Computed values

crystal	space group	system	method	result
(11-20)-oriented Ta2Nb2CN3 surface	No. 164	t_film = 7.7 Å	r2SCAN+SOC	density of states within about 0.2 eV of the Fermi level 0.446 states/eV per atom
Pt4Ni5	I4/mmm	(100) surface, 11.7 Å film	DFT-PBEsol	density of states within about 0.2 eV of the Fermi level 1.662 states/eV per atom; spin polarisation near the Fermi level -57.45 %; largest spin moment on one atom 0.856 μB
(010)-oriented NbMo5 surface	No. 12	t_film = 4.5 Å	WC	density of states within about 0.2 eV of the Fermi level 1.172 states/eV per atom
Zn2InAl2	-	(100) slab, slab thickness of about 10 Å, indexed in the ordered cell, In atoms nearest the surface replaced with Tl	AM05	density of states within about 0.2 eV of the Fermi level 0.414 states/eV per atom
(001)-oriented ZrNb2Mo2 surface	No. 63	t_film = 9.3 Å	DFT (LDA)	density of states within about 0.2 eV of the Fermi level 1.169 states/eV per atom
LaIr4B4	P42/n	(001) surface, 4.0 Å film	DFT-PBEsol	density of states within about 0.2 eV of the Fermi level 0.419 states/eV per atom
(110)-oriented ScAg8Zn2 surface	No. 12	t_film = 7.9 Å	hybrid DFT (HSE06)	density of states within about 0.2 eV of the Fermi level 0.379 states/eV per atom
Fe5Sn	P-3m1	(10-10) surface, 10.6 Å film	DFT-PBEsol	density of states within about 0.2 eV of the Fermi level 0.850 states/eV per atom; spin polarisation near the Fermi level -32.44 %; largest spin moment on one atom 2.524 μB